DFT results

r²SCAN run on amorphous W64B20N16 with one W atom replaced by K, avg. over sites (remark: a learned potential made the glass) finished: Bader charge of K = 0.54 e, Bader volume of K = 12.4 Å³, magnetic moment of K = 0 μB, distance from K to its nearest atom = 2.38 Å
HSE06-D3(BJ)//r2SCAN+rVV10 with a ωB97M-V cluster correction run on hydrogen-terminated 4H-SiC(0001) with one Si-H bond per top-layer Si atom, etch step (*C)3Si• + HCl(g) → (*C)3SiCl + H(g) (the dangling bond taking Cl from HCl), supercell cross-section 0.98 nm² (remark: r2SCAN+rVV10 missed its lab check on barriers; on the hexagonally stacked one of this polytype's two terraces; semilocal DFT tends to lower or remove radicals' barriers) finished: activation barrier (from the adsorbed state) = 0.46 eV, transition-state energy (relative to the separated reactants) = 0.34 eV, reverse barrier (from the adsorbed products) = 0.85 eV, overall barrier (largest rise from any state to a later one, desorption included) = 0.46 eV